First-principles data

With rev-vdW-DF2, we obtain for the reaction Ru(C2H5)Cp(CO)2* → RuCp(CO)2* + C2H5* on Ru(10-15) precovered with 8.9 NH per nm² (surface cell area 1.69 nm²) a d(Ru–C) at the transition state for the bond being cleaved of 2.80 Å, an abs(ν<sub>imag</sub>) at the TS, rigid slab of 208 cm⁻¹, a net adsorbate charge at the transition state from Bader analysis of -0.99 e and a ΔZPE‡ (forward) of -0.07 eV.
With HSE06, we obtain for O on P's site next to a vacancy of In in zinc-blende InP [F-43m] (charge -1, spin 1/2, about Cs symmetry, nucleus: P with 3 In at 2.55 Å, with the most spin) (remark: the isotropic part lacks core polarization) a ³¹P A-tensor principal component of least magnitude of 44.3 MHz, a ³¹P A-tensor principal component of second-largest magnitude of 45.3 MHz and a ³¹P principal hyperfine coupling constant (largest in magnitude) of 760 MHz.
Calculations on Al(CH<sub>3</sub>)<sub>2</sub>Cl adsorbate on Al/Cu-terminated η2-CuAl(001) slab (axes b < c < a) with rev-vdW-DF2 (remark: this method missed its lab check) yield a binding energy to the surface (negative if bound) of -1.61 eV and an energy of formation from Al(s), CH<sub>4</sub>(g), HCl(g) and H<sub>2</sub>(g) of -1.47 eV.
Calculations on C on O's site in α-Al2O3 [R-3c] (net spin 1 μB at charge +5 and 0 μB at charge +4, in a metastable form at charge +4) with DD-r2SCAN (remark: it has rearranged away from the named sites; one charge is never the lowest (negative U); the same atoms are lower as another defect; an unsure charge correction; such values missed their lab check) yield a FWHM at 0 K of the luminescence from electron capture by a centre of charge +5 of 0.88 eV.
Calculations on interstitial Pd in amorphous Ru<sub>80</sub>P<sub>20</sub> (largest interstitial voids as initial sites, relaxed, arithmetic mean over sites) with r²SCAN (remark: a learned potential made the glass) yield a net Bader charge on Pd at the saddle point of the lowest-barrier jump of -0.19 e, a QTAIM atomic volume of Pd at the saddle point of the hop with the smallest migration barrier of 14.4 Å^3, a m_Pd at the transition state (TS) of the lowest-barrier hop of 0 Bohr magnetons and a shortest interatomic distance to Pd at the saddle point of the minimum-barrier jump of 2.33 Å.
With rev-vdW-DF2//r2SCAN+rVV10, we obtain for the etch step (*Ge)GeF3 → *GeF + GeF2(g) (GeF2 leaving; once the site has reacted with 2 HF) on Ge(110):H (1 H per top Ge) (1.36 nm² surface cell) (remark: r2SCAN+rVV10 missed its lab check on desorption; may include the relief of strain in an etched pit) a reaction energy E<sub>rxn</sub> with the separated products as the final state of -0.04 eV.
Calculations on the reaction Si-H + HBr → Si-Br + H2 of one molecule with one Si-H bond in hydrogenated amorphous silicon, with 10% H (modelled as H12Si108) (at one 1.49 Å bond picked for a low transition state, with the attacked Si bonded to H at 1.49, Si at 2.32, Si at 2.32 and Si at 2.35 Å, and the leaving H to 1 Si) with PBE0-D3(BJ) on r2SCAN+rVV10 geometries (remark: not checked against measurements; a learned potential made the glass; some cells of the glass have a lower form) yield an E(pre-reaction complex) − E(empty glass) − E(free molecule) of -0.27 eV.
With LC-ωPBE-D3(BJ)/SMD//B3LYP-D4, we obtain for the wet-etch step in which aqueous F⁻ breaks the Si-N bond of the SiCN cluster model SiF<sub>3</sub>-NHCH<sub>3</sub> (explicit solvation by 3 further H2O, 1 mol dm⁻³ etchant, by an associative mechanism) (remark: this method missed its lab check; in ωB97M-V/SMD it lies below a neighboring minimum, so is no barrier from that side) a G<sub>rel</sub>(TS2) at 25 °C (Si–O bond making, isolated reactants = 0) of 21.0 kJ/mol and a relative free energy of TS3 (3 H transfers, 25 °C, isolated reactants = 0) of 13.3 kJ/mol.
Calculations on the protonolysis reaction SiF(OH)<sub>3</sub>(g) + H<sub>2</sub>O(g) → Si(OH)<sub>4</sub>(g) + HF(g) with transition-state theory with Eckart tunneling on ωB97M-V//ωB97X-D3(BJ) (remark: this method missed its lab check on rates) yield a log10 of the per-collision reaction probability at 100 °C in the high-pressure limit of -18.6, a log10 of the per-collision reaction probability at 200 °C in the high-pressure limit of -15.9, a log10 of the per-collision reaction probability at 300 °C in the high-pressure limit of -14.1 and a log10 of the per-collision reaction probability at 400 °C in the high-pressure limit of -12.8.
Calculations on the etch step *Ga + *NH2 + HI(g) → *Ga-I + NH3(g) (HI turning NH2 into NH3) on GaN(0001), with NH2 on three in four of the top Ga atoms and NH3 on the rest (1.05 nm² cell) with ωB97M-V//r2SCAN+rVV10 (remark: not checked against measurements; a higher saddle may lie on the way; the polar slab has an unscreened field; the saddle covers only a later part of the step; the saddle covers only part of the step; the saddle may be that of another motion) yield a reverse barrier height referenced to the adsorbed products of 0.83 eV.
With binary-encounter-Bethe (BEB) theory on G0W0 levels//ωB97X-D3(BJ), we obtain for gaseous SbCl3(NH3) (name: amminetrichloroantimony) (remark: this method missed its lab check) a maximum total electron ionization cross section σ<sub>max</sub> of 18.6 Å².
Calculations on Cu on Ga's site near the interface of amorphous Al2O3 on amorphous InGa3Zn2O8 (0.4 Å into the amorphous InGa3Zn2O8 from interface 1, at a site bonded to 4 O) with HSE06 (remark: one site in one model; the glass itself may hold the carrier; not converged with the cell's size) yield an E<sub>t</sub> − E<sub>v</sub> (-1/-2), a-InGa<sub>3</sub>Zn<sub>2</sub>O<sub>8</sub> of 2.75 eV, an E<sub>C</sub> − E<sub>t</sub> (-1/-2, a-InGa<sub>3</sub>Zn<sub>2</sub>O<sub>8</sub>) of 0.11 eV, an E<sub>t</sub> − E<sub>v</sub> (-1/-2), a-Al<sub>2</sub>O<sub>3</sub> of 2.49 eV and an E<sub>C</sub> − E<sub>t</sub> (-1/-2, a-Al<sub>2</sub>O<sub>3</sub>) of 2.95 eV.
With DD-r2SCAN, we obtain for a complex of hafnium on the aluminum site and a nitrogen vacancy defect in w-aluminum nitride (total magnetic moment 1 μB for q = -1 and 0 μB for q = -2) a ΔQ (-1/-2) of 1.23 amu^½ Å and a maximum displacement of any atom between the q = -1 and q = -2 geometries of 0.10 Å.
With r²SCAN, we obtain for HfO<sub>2</sub> (hafnium dioxide) [Pca2<sub>1</sub>] (polar orthorhombic, axes b < c < a, shear on the (001) plane along [100], other stress components relaxed) a minimum optical phonon frequency at Γ (7% shear strain, imaginary shown as negative) of 2.88 THz.
Calculations on the recoil ejection of Ti from the surface of (100) surface of TiN, initially bare, with 8.4 oxygen atoms added per square nanometer (one trajectory following a 19.31 eV push of Ti directly away from the surface along its normal, 1 Ti-N and 4 Ti-O bonds holding it, 0.25 Å beneath the uppermost atom, 0.71 nm² cell at 0 K) with r2SCAN molecular dynamics yield a potential energy change at 6.19 fs of 1.51 eV, a potential energy change at 12.76 fs of 3.73 eV, a potential energy change at 18.77 fs of 6.42 eV, a potential energy change at 27.25 fs of 9.65 eV, a potential energy change at 37.78 fs of 11.60 eV and a potential energy change at 48.25 fs of 12.75 eV.
With PBEsol, we obtain for adsorbed atomic F on the (110) surface of W [Im-3m] (unreconstructed, with the step along [1-11], on the vicinal (5 4 -1) surface with terraces 11.6 Å wide, one F per 8.2 Å of step, with F in the terrace's middle, bonded to 1 W of the terrace) a Δz above the unrelaxed top layer of the terrace of 2.09 Å and a closest F-W contact of 1.89 Å.